Simulation summary

According to r2SCAN, neutral hydrogen at an interstitial site in rhombohedral AlCr$_3$FeMgO$_8$ (No. 160) (28 atoms per supercell) (remark: not the ground state) has a largest shift of a host atom of 0.675 Å. At the PBEsol level, a (111) film of K2VBr6 (about 12 Å thick (on the ordered crystal's own axes)) shows a work function of 5.44 eV. At the r²SCAN+D3(BJ) level, nitrogen incorporated on the sulfur sublattice (next to 1 Ti) in triclinic S$_6$Se$_4$Sn$_3$Ti$_2$ (No. 2) (substituted fraction x = 1/12) shows a density of states within about 0.4 eV of the Fermi level of 0.258 states/eV per atom. According to MACE-MPA-0 (machine-learned potential), rhombohedral CCr$_2$N$_3$Ti$_2$ (No. 166) has a lowest optical phonon at the zone centre (negative if imaginary) of 126.2 cm⁻¹. According to PBEsol, hexagonal Al$_6$CoGa$_2$ (No. 189) has an energy of formation of -0.18 eV/atom. According to HISS, cubic Co$_3$NRh (No. 221) has a largest spin moment on one atom of 2.136 μB. According to MS2, the (110) cubic AsRhTi surface (No. 216) (thickness t = 10.3 Å) (remark: doubtful: it includes the strain energy of another functional's geometry) has a surface energy of 1.93 J/m2. According to HSE06, the neutral magnesium self-interstitial in monoclinic GeMgNb$_2$O$_8$ (No. 8) (36 atoms per supercell) has a computed gap between filled and empty levels of 1.332 eV. According to vdW-DF-cx, cadmium incorporated on the indium sublattice in monoclinic AlGa$_2$InSb$_4$ (No. 5) (substituted fraction x = 1/6) has a computed gap between filled and empty levels of 0.000 eV. At the HSE06 level, Ta2GaC (R3m) shows a density of states within about 0.4 eV of the Fermi level of 0.254 states/eV per atom. At the TM level, monoclinic At$_4$Ba$_4$Pb (No. 12) (remark: doubtful) shows a hole mass (harmonic mean over directions) of 0.450 m_e. At the HSE06 level, a neutral bismuth antisite on the silver site (site 5 of 7) in orthorhombic Ag$_{14}$AuBi (No. 38) (32 atoms per supercell) shows a density of states within about 0.4 eV of the Fermi level of 0.225 states/eV per atom. At the LDA+U level, orthorhombic plutonium(III) bromide (No. 63) shows a largest spin moment on one atom of 5.098 μB. At the PBEsol level, monoclinic AuSSe$_2$SrY (No. 6) shows a mean electron mass of 0.44 m_e. According to mBEEF, the (110) L21 AlNi$_2$V surface (thickness t = 10.1 Å) has a work function of 4.68 eV. At the WC level, antimony incorporated on the lead sublattice (site 1 of 3) in trigonal Pb$_6$S$_2$Se$_3$Te (No. 164) (substituted fraction x = 1/24) (remark: doubtful: the cells may differ in a second way, such as a distortion that only some of them made, so their differences needn't come from the stated change) shows a computed widest gap near the Fermi level of 0.486 eV. According to r2SCAN, the (11-20) surface of Hf2VCN2 (P3m1) (7.9 Å film) has a density of states within about 0.2 eV of the Fermi level of 0.345 states/eV per atom. At the HSE06 level, Ta3WMo2 (Cmmm) (remark: doubtful: it includes the strain energy of another functional's geometry) shows an energy of formation of -0.09 eV/atom. At the PBEsol level, La substituting for Sr (14-fold site) in Sr5Bi3 (P63/mcm) (1 in 20) shows a lattice constant a of 9.612 Å, a lattice constant c of 7.404 Å, a mean distance from the doped site to its 14 nearest neighbours of 3.769 Å and a change in volume per atom of -0.514 %. According to PBEsol, the (100) monoclinic Fe$_3$Ir$_8$ surface (No. 12) (thickness t = 12.2 Å) has a net moment of 0.71 μB/atom. According to RS-DDH, Ba substituting for Ti in ilmenite NiTiO3 (R-3) (1 in 8) (remark: not the ground state; doubtful) has a computed widest gap near the Fermi level of 1.098 eV. According to HISS+SOC, the (100) monoclinic GaIn$_3$N$_6$Sc$_2$ surface (No. 12) (thickness t = 4.8 Å) (remark: doubtful: the gap is so narrow that the bands may be crossed or inverted) has a computed smallest direct gap of 0.457 eV. According to PBEsol, a neutral sulfur antisite on the nickel site (site 1 of 2) in monoclinic GaNi$_2$S$_3$ (No. 9) (36-atom cell, μ$_i$ = μ$_i$(pure element)) has a defect formation energy of 1.75 eV. According to HSE06, arsenic incorporated on the sulfur sublattice (next to 1 Mo and 2 Nb) in a sheet of MoNbS$_2$Se$_2$ (substituted fraction x = 1/12) (remark: doubtful) has a work function of 5.64 eV.